formula	case	functional	adsorption heat [kJ/mol]
STF-type SiO2 (340 K, 6 bar)	single-gas Cl2 adsorption	r2SCAN-D4	31.3